Calculated properties

Formula	Space group	Case	Theory	Remark	Result
loss of one N(CH₃)₂ ligand from Al(N(CH₃)₂)2(Me-amd)* to give Al(N(CH₃)₂)(Me-amd)* + N(CH₃)₂* on IrAl(110) (Al/Ir-terminated)	-	Me-amd: N,N'-dimethylacetamidinate	harmonic transition-state theory on rev-vdW-DF2	this method missed its lab check on barriers	log10 of the forward rate constant in s⁻¹ at 200 °C 5.7; log10 of the forward rate constant in s⁻¹ at 300 °C 7.4; log10 of the forward rate constant in s⁻¹ at 400 °C 8.6; log10 of the site-normalized backward rate constant in s⁻¹ at unit coverages, 300 °C 2.1; log10 of the reactive uptake coefficient per gas-surface collision at T = 300 °C 0.0
B1 MgO	-	In at the Mg position	HSE06	a lower state may be missing; the host's gap may be too narrow; this method missed its lab check	transition level ε(-/+) measured from the VBM 5.85 eV; transition level ε(-/+) measured down from the CBM 0.69 eV
V_O + N near the interface of a-Al₂O₃ on a-In₃GaZn₂O₈	-	depth in a-In₃GaZn₂O₈ = 6.7 Å, relative to interface 2	TASK	one site in one model; a metastable level in HSE06; the glass itself may hold the carrier; the same calculation in HSE06 missed its lab check	Fermi level above the amorphous In₃GaZn₂O₈ VBM at which charge states 0 and -1 have equal formation energy 0.66 eV
polar orthorhombic (Pca21) ZrO₂ with Ge on 6.25% of the cation sites	-	(111) layer under equibiaxial strain of -1%, one Zr₃₀Ge₂O₆₄ special quasi-random cell, domain-wall-free switching through Pbcm with oxygen displaced across the cation layers	LDA	not checked against measurements	ferroelectric switching barrier 125.6 meV per formula unit; energy of the switched state relative to the initial state, with the dopant sites unchanged -5.9 meV per formula unit; spontaneous polarization Ps (half the switched charge along c) 74.3 μC/cm²
F₂ on hydroxyl-covered rutile SnO₂ (110) with μ1-OH and bridging OH densities of 4.7 and 4.7 nm⁻², respectively	-	molecularly adsorbed at 0.78 per nm²	r2SCAN+rVV10	not checked against measurements; depends on the slab's thickness; at best metastable, as a reacted form is lower in r2SCAN+rVV10	adsorption energy E_ads (negative = exothermic) -0.31 eV
α-Al₂O₃(0001) slab with a fluorinated surface holding 10.2 F per nm²	-	reaction Al(HCOO)* + F* + HCOOH(g) → Al(HCOO)2* + HF(g) at a top Al atom (originally bonded to 3 F and 3 O), reconstructed surface, 1.37 nm² cell	RPBE//r2SCAN+rVV10	not checked against measurements; the starting site has a lower form; the surface has many rebuilt forms, and lower ones may exist	reaction energy of ligand uptake -0.24 eV
rock salt AlN with B on 6.25% of the cation sites	-	stress-free, one quasi-random Al45B3N48 cell	HSE06 on r2SCAN+rVV10 geometries	this method missed its lab check	calculated Eg (counting any defect levels) 4.74 eV
amorphous HfO₂ with 6.7×10¹⁴ OH/cm²	-	reaction butanal → C4H7O* + H* (as an enolate), surface cell area 1.19 nm²	optB88-vdW//r2SCAN+rVV10	not checked against measurements; one patch of a glass that a learned potential made	reaction energy with the products still adsorbed and the surface annealed, referenced to the separated reactants -0.91 eV
the aqueous cleavage of the Si-O bond of Si(OH)3-OAl(OH)3⁻ (a cluster model of a silicate of Al) by OH⁻	-	3 further explicit waters, etchant at 1 mol/L, associative path	r2SCAN-D4/SMD//B3LYP-D4	this method missed its lab check; the change with temperature is unreliable; continuum solvation is poor at so high a charge; the metal has fewer neighbors than in many solids, so may react far more easily than its film; the metal may hold too few waters; forms with a further bridge, which can be much lower, were left out	common logarithm of the transition-state theory (TST) rate per bond per second in 1 molar etchant at 80 °C 1.0
β-Si3N4(0001) with 6.0 NH2 and 6.0 NH per nm²	-	etch step (*N)2(*NH)SiBr + HF(g) → (*N)2(*NH)SiF + HBr(g) (HF replacing Br), 1.50 nm² cell	r2SCAN+rVV10	not checked against measurements	pre-reaction adsorption energy (negative = favorable) -0.76 eV; reaction energy from separated reactants to separated products -0.62 eV; final-state energy relative to the separated reactants (products still adsorbed) -0.98 eV; desorption energy E_des of the volatile product 0.36 eV
Si₄O₅N₂/Si(001) stack	-	Si atom (bonded to 1 F at 1.58 Å, 1 O at 1.61 Å and 2 N at 1.72 to 1.76 Å; bonded to the added F; 1.8 Å into the amorphous Si4O5N2 from the interface) at a Si dangling bond (backed by two N and one O) with added F (charge 0; 2.4 Å into the amorphous Si4O5N2 from the interface) in a stack	r2SCAN ΔSCF on HSE06 geometries	atoms' shifts narrowly missed their lab check; one small model of the interface; the frozen core made Si's shifts 12% too large in test molecules	ΔBE (Si 2p, same atom, with defect minus without) 0.87 eV
InAs	F4̄3m, cubic	Be on In's site at the intrinsic stacking fault on (111), -1 charge state, referenced to the corresponding bulk site on the energetically favored side of the polar fault	HSE06 on r2SCAN geometries (VASP)	not checked against measurements; uncertain by about 0.005 eV from the potential step across the fault	relative energy of the site with local hexagonal stacking 0.4 Å from the fault midplane on the cation-face side 0.050 eV; relative energy of the site in a hexagonally stacked layer 3.1 Å from the fault centre towards the anion-terminated face 0.035 eV; E_seg (cubic stacking, 4.0 Å from the fault midplane toward the cation face) 0.031 eV
amorphous phase of In-Ga-Zn-O with 2:1:1 cation stoichiometry	-	O atom (neighbours Zn at 1.92 Å (which has 4 O), Zn at 2.08 Å (4 O), In at 2.14 Å (5 O), In at 2.15 Å (5 O); 3.33 Å from the defect) at an O vacancy (charge +2; the missing O was bonded to 3 In and 1 Zn; nearest metals Zn at 2.1 Å, In at 2.2 Å, In at 2.8 Å, In at 2.9 Å and Ga at 3.1 Å)	HSE06 on r2SCAN geometries	such values missed their lab check; a learned potential made the glass; includes a lasting rearrangement of the glass	¹⁷O C_Q 2.18 MHz; quadrupole asymmetry parameter η 0.69
4H-SiC	-	interstitial Si, M_tot = 1 μ_B at q = -1, M_tot = 0 μ_B at q = -2	r²SCAN	one charge is never the lowest (negative U); such energies were too low in their lab check	vertical photoionisation energy for electron release from charge state -2 0.58 eV; vertical transition energy for radiative hole capture, initial charge state -2 2.03 eV
isolated slab with 4 metal-atom layers built from bulk P42/nmc ZrO₂ in the (001) orientation	-	each surface loses 2 O per 26 Å² cell and gains 2 F per O lost, hkl referred to a 3.6 × 3.6 × 5.2 Å cell	r2SCAN+rVV10	not checked against measurements; the film left that phase as it relaxed, and what it became depends on the search	cation interlayer relaxation Δd_1,2 vs. bulk (counted from the surface inward, top and bottom averaged) 4.5 %; cation interlayer relaxation Δd_2,3 vs. bulk (counted from the surface inward, top and bottom averaged) -6.3 %
Hacac adsorbed on Co(0001)	-	Hacac: acetylacetone (enol)	optB88-vdW//rev-vdW-DF2	the same calculation in rev-vdW-DF2 missed its lab check	E_ads (negative if bound) -1.13 eV; formation energy E_f with respect to gaseous CH₄, H₂O and H₂ 4.10 eV